DFT results

monoclinic PtNiSb (P2₁/m) by r2SCAN => real part of the relative permittivity at 633 nm -0.45, Im(ε) at 633 nm 19
cubic InCuY₂ (Fm3̄m) by r2SCAN => real part of the relative permittivity at 633 nm 0.90, Im(ε) at 633 nm 16
tetragonal MoNbTa₂ (P4/mmm) by r2SCAN => real part of the relative permittivity at 633 nm -2.8, Im(ε) at 633 nm 17
tetragonal Sn₂AlNi₇As₂ (I4/mmm) by r2SCAN => real part of the relative permittivity at 633 nm -7.6, Im(ε) at 633 nm 22
tetragonal Zn₂Zr₃Mg (P4/mmm) by r2SCAN => real part of the relative permittivity at 633 nm 3.2, Im(ε) at 633 nm 29
orthorhombic NiSi₂P₃ (Imm2) by r2SCAN => real part of the relative permittivity at 633 nm 17, Im(ε) at 633 nm 4.6
monoclinic Pt₂PdLa₂Ca₂ (C2/m) by r2SCAN => real part of the relative permittivity at 633 nm -1.1, Im(ε) at 633 nm 11
tetragonal RhYCa₂Sr (P4/mmm) by r2SCAN => real part of the relative permittivity at 633 nm -3.4, Im(ε) at 633 nm 11
La6RuGa2 (P-62m) by r2SCAN => real part of the relative permittivity at 633 nm 0.17, Im(ε) at 633 nm 24
TiIn2 (Cmmm) by r2SCAN => real part of the relative permittivity at 633 nm 3.6, Im(ε) at 633 nm 23
Y2IrCuGa4 (Amm2) by r2SCAN => real part of the relative permittivity at 633 nm 1.8, Im(ε) at 633 nm 21
cubic Pd₃Ca (Pm3̄m) by r2SCAN => real part of the relative permittivity at 633 nm -0.86, Im(ε) at 633 nm 14
tetragonal TcNb₄Ta₄ (I4/mmm) by r2SCAN => real part of the relative permittivity at 633 nm 0.74, Im(ε) at 633 nm 20
monoclinic Mo₂Ta₆Ti (C2/m) by r2SCAN => real part of the relative permittivity at 633 nm -2.2, Im(ε) at 633 nm 18
hexagonal Ga₆Mg₂Ca (P6/mmm) by r2SCAN => real part of the relative permittivity at 633 nm -1.2, Im(ε) at 633 nm 31
Chevrel phase Mo₆TmSe₈ by r2SCAN => real part of the relative permittivity at 633 nm 23, Im(ε) at 633 nm 10
ScMg2In5 (I4/mmm) by r2SCAN => real part of the relative permittivity at 633 nm -24, Im(ε) at 633 nm 23
orthorhombic InK₂Te₂ (Cmc2₁) by r²SCAN+rVV10 => real part of the relative permittivity at 633 nm 5.7, Im(ε) at 633 nm 1.8
Rb3Ag2HgCl9 (P-3m1) by r²SCAN+rVV10 => real part of the relative permittivity at 633 nm 0.51, Im(ε) at 633 nm 0.56
ScTiAl (P63/mmc) by r2SCAN => real part of the relative permittivity at 633 nm -1.7, Im(ε) at 633 nm 22
monoclinic HgCu₂GeTe₃S (Cm) by r²SCAN+rVV10 => real part of the relative permittivity at 633 nm 8.6, Im(ε) at 633 nm 8.0
monoclinic La₆ON₅ (C2/m) by r2SCAN => real part of the relative permittivity at 633 nm 5.3, Im(ε) at 633 nm 2.6
monoclinic RhMg₁₃ (C2/m) by r2SCAN => real part of the relative permittivity at 633 nm -26, Im(ε) at 633 nm 21
hexagonal Al₃RhNi₂Hf₃ (P6̄2m) by r2SCAN => real part of the relative permittivity at 633 nm 12, Im(ε) at 633 nm 29
tetragonal In₃Ag (P4/mmm) by r2SCAN => real part of the relative permittivity at 633 nm -38, Im(ε) at 633 nm 17
cubic InRhRuTa (F4̄3m) by r2SCAN => real part of the relative permittivity at 633 nm 19, Im(ε) at 633 nm 21
tetragonal In₂LaSr (P4/mmm) by r2SCAN => real part of the relative permittivity at 633 nm -6.3, Im(ε) at 633 nm 24
KLiLaTe4 (P4/nmm) by r²SCAN+rVV10 => real part of the relative permittivity at 633 nm 0.24, Im(ε) at 633 nm 1.6
La6As2TeS3 (C2/m) by r²SCAN+rVV10 => real part of the relative permittivity at 633 nm 3.1, Im(ε) at 633 nm 1.6
Zr3CBiN (P-3m1) by r2SCAN => real part of the relative permittivity at 633 nm -11, Im(ε) at 633 nm 19
cubic Ga₄Ni₄Y₃ (I4̄3m) by r2SCAN => real part of the relative permittivity at 633 nm -3.2, Im(ε) at 633 nm 22
tetragonal AlGa₂CuY (I4̄m2) by r2SCAN => real part of the relative permittivity at 633 nm -1.3, Im(ε) at 633 nm 22